First-principles data

With r2SCAN, we obtain for the V_Se–H_i complex in 2H-WSe2 (space group P6_3/mmc) (2H polytype, at the measured lattice, charge 0, Cs symmetry, local vibrational mode: the 3rd highest of 3, a bend or wag of H across its bonds to W and W) a share of the mode's kinetic energy (on the defect's H) of 0.97 and an angle of the motion from the c axis (for the defect's H) of 74 degrees. Calculations on the H_i–H_i complex in bixbyite Y2O3 (charge 0, C1 symmetry, local vibrational mode: the highest of 6, mainly a stretch of O-H) with r2SCAN (remark: the structure may be metastable in r2SCAN) yield a share of the mode's kinetic energy (on the defect's H nearest to O) of 0.94, a share of the mode's kinetic energy (on an O 0.98 Å from the defect's H) of 0.06 and an angle of the motion from a ⟨111⟩ direction (for the defect's H nearest to O) of 10 degrees. With r2SCAN, we obtain for the Al_Zn–Cu_Zn complex in zincite (ZnO) (charge +1, Cs symmetry, local vibrational mode: the 7th highest of 7, in a phonon gap) a share of the mode's kinetic energy (on the defect's Al) of 0.29, a share of the mode's kinetic energy (on an O 1.80 Å from the defect's Al) of 0.13, a share of the mode's kinetic energy (on an O 1.79 Å from the defect's Al, the higher in share of 2 such) of 0.09, a share of the mode's kinetic energy (on a nearby Zn) of 0.07, a share of the mode's kinetic energy (on an O 1.77 Å from the defect's Al) of 0.07 and a share of the mode's kinetic energy (on an O 1.79 Å from the defect's Al, the lower in share of 2 such) of 0.07. Calculations on the Sc_Ga–N_i complex in alpha-GaN (charge +2, Cs symmetry, local vibrational mode: the highest of 3, mainly a stretch of N-N) with r2SCAN yield a share of the mode's kinetic energy (on the defect's N) of 0.50, a share of the mode's kinetic energy (on an N 1.18 Å from the defect's N) of 0.50 and an angle of the motion from the c axis (for the defect's N) of 90 degrees. With r2SCAN, we obtain for the B_Mg–Ti_Mg complex in MgO (space group Fm-3m) (charge +3, Cs symmetry, local vibrational mode: the 2nd highest of 4) a share of the mode's kinetic energy (on the defect's B) of 0.74, a share of the mode's kinetic energy (on an O 1.41 Å from the defect's B, the highest in share of 3 such) of 0.14, a share of the mode's kinetic energy (on an O 1.41 Å from the defect's B, the 2nd highest in share of 3 such) of 0.06, a share of the mode's kinetic energy (on an O 1.41 Å from the defect's B, the 3rd highest in share of 3 such) of 0.03 and an angle of the motion from a ⟨111⟩ direction (for the defect's B) of 19 degrees. With r2SCAN, we obtain for P on In's site next to P on In's site in zinc-blende InP (space group F-43m) (charge 0, C1 symmetry, local vibrational mode: the 12th highest of 15 found about its light atoms, shared by the defect's P and P, in a phonon gap) (remark: further local modes may be missing) a share of the mode's kinetic energy (on the defect's P with the shorter distance to its nearest P) of 0.49, a share of the mode's kinetic energy (on the defect's P with the longer distance to its nearest P) of 0.10, a share of the mode's kinetic energy (on a P 2.22 Å from the defect's P) of 0.08, a share of the mode's kinetic energy (on a nearby In) of 0.05, a share of the mode's kinetic energy (on a P 2.19 Å from the defect's P) of 0.04 and a share of the mode's kinetic energy (on a P 2.29 Å from the defect's P) of 0.04. With r2SCAN, we obtain for the V_P–H_i complex in zinc-blende GaP (space group F-43m) (charge +2, C3v symmetry, local vibrational mode: the 2nd highest of 2, a bend or wag of H across its bond to Ga, 2-fold degenerate) a share of the mode's kinetic energy (on the defect's H) of 0.93. With r2SCAN, we obtain for Nb on Hf's site next to interstitial H in monoclinic HfO2 (space group P21/c) (charge -1, C1 symmetry, local vibrational mode: the 3rd highest of 3) a share of the mode's kinetic energy (on the defect's H) of 0.86 and a share of the mode's kinetic energy (on a nearby O) of 0.09. Calculations on the B_Al–B_Al complex in wurtzite AlN (charge +1, C1 symmetry, local vibrational mode: the 2nd highest of 2) with r2SCAN yield a share of the mode's kinetic energy (on the defect's B with the shorter distance to its nearest N) of 0.59, a share of the mode's kinetic energy (on an N 1.53 Å from the defect's B, the highest in share of 3 such) of 0.13, a share of the mode's kinetic energy (on an N 1.53 Å from the defect's B, the 2nd highest in share of 3 such) of 0.08, a share of the mode's kinetic energy (on an N 1.53 Å from the defect's B, the 3rd highest in share of 3 such) of 0.04 and an angle of the motion from the c axis (for the defect's B with the shorter distance to its nearest N) of 21 degrees. With r2SCAN, we obtain for the Al_La–Al_La complex in A-type La2O3 (charge 0, Ci but nearly C2h symmetry, local vibrational mode: the 7th highest of 7) (remark: may lie within the host's longitudinal optical band) a share of the mode's kinetic energy (on an O 1.81 Å from the defect's Al, the higher in share of 2 such) of 0.17, a share of the mode's kinetic energy (on an O 1.81 Å from the defect's Al, the lower in share of 2 such) of 0.17, a share of the mode's kinetic energy (on one of the defect's two Al) of 0.17 and a share of the mode's kinetic energy (on the other of the defect's two Al) of 0.17. Calculations on the O_S–P_S complex in 2H-MoS2 (2H polytype, at the measured lattice, charge -1, C3v symmetry, local vibrational mode: the 2nd highest of 3, 2-fold degenerate) with r2SCAN (remark: may lie within the host's longitudinal optical band) yield a share of the mode's kinetic energy (on the defect's O) of 0.87, a share of the mode's kinetic energy (on a Mo 2.06 Å from the defect's O, the highest in share of 3 such) of 0.04, a share of the mode's kinetic energy (on a Mo 2.06 Å from the defect's O, the 2nd highest in share of 3 such) of 0.03 and a share of the mode's kinetic energy (on a Mo 2.06 Å from the defect's O, the 3rd highest in share of 3 such) of 0.03. With r2SCAN, we obtain for Be on Si's site next to interstitial F in 4H-SiC (space group P63mc) (4H polytype, charge -1, C1 symmetry, local vibrational mode: the 3rd highest of 5, in a phonon gap) a share of the mode's kinetic energy (on a C 1.80 Å from the defect's Be) of 0.35, a share of the mode's kinetic energy (on the defect's Be) of 0.24, a share of the mode's kinetic energy (on a C 1.84 Å from the defect's Be) of 0.10, a share of the mode's kinetic energy (on a C 1.45 Å from the defect's F) of 0.03 and an angle of the motion from the c axis (for the defect's Be) of 50 degrees. With r2SCAN, we obtain for C on As's site next to a vacancy of As in zinc-blende AlAs (space group F-43m) (charge 0, Cs symmetry, local vibrational mode: the 7th highest of 11 found about its light atoms, mostly of atoms other than the defect's C, in a phonon gap) (remark: the defect has a further local mode, which wasn't calculated) a share of the mode's kinetic energy (on an Al 2.04 Å from the defect's C, the higher in share of 2 such) of 0.30, a share of the mode's kinetic energy (on an Al 2.04 Å from the defect's C, the lower in share of 2 such) of 0.29, a share of the mode's kinetic energy (on an Al 1.96 Å from the defect's C) of 0.07, a share of the mode's kinetic energy (on a nearby As, the higher in share of 2 such) of 0.04 and a share of the mode's kinetic energy (on a nearby As, the lower in share of 2 such) of 0.04. With r2SCAN, we obtain for Li_i in low quartz (SiO2) (charge +1, C2 symmetry, local vibrational mode: the only one, mostly of atoms other than the defect's Li, in a phonon gap) a share of the mode's kinetic energy (on an O 1.97 Å from the defect's Li, the higher in share of 2 such) of 0.19, a share of the mode's kinetic energy (on an O 1.97 Å from the defect's Li, the lower in share of 2 such) of 0.18, a share of the mode's kinetic energy (on an O 1.95 Å from the defect's Li, the higher in share of 2 such) of 0.16, a share of the mode's kinetic energy (on an O 1.95 Å from the defect's Li, the lower in share of 2 such) of 0.14, a share of the mode's kinetic energy (on a Si 2.55 Å from the defect's Li) of 0.06 and a share of the mode's kinetic energy (on a Si 2.59 Å from the defect's Li) of 0.05. Calculations on Si on Ge's site next to interstitial Li in diamond-cubic Ge (space group Fd-3m) (at the measured lattice, charge +1, C2v symmetry, local vibrational mode: the 6th highest of 6, shared by the defect's Si and Li) with r2SCAN yield a share of the mode's kinetic energy (on the defect's Si) of 0.59, a share of the mode's kinetic energy (on the defect's Li) of 0.22, a share of the mode's kinetic energy (on a Ge 2.45 Å from the defect's Si, the higher in share of 2 such) of 0.07, a share of the mode's kinetic energy (on a Ge 2.45 Å from the defect's Si, the lower in share of 2 such) of 0.07 and an angle of the motion from a ⟨110⟩ direction (for the defect's Si) of 0 degrees. With r2SCAN, we obtain for the Cl_O–N_O complex in Cu2O (space group Pn-3m) (charge 0, Cs symmetry, local vibrational mode: the highest of 2 found about its light atoms) (remark: the structure may be metastable in r2SCAN) a share of the mode's kinetic energy (on the defect's N) of 0.80, a share of the mode's kinetic energy (on a Cu 1.82 Å from the defect's N) of 0.09, a share of the mode's kinetic energy (on a Cu 1.91 Å from the defect's N) of 0.04 and an angle of the motion from a ⟨111⟩ direction (for the defect's N) of 1 degrees.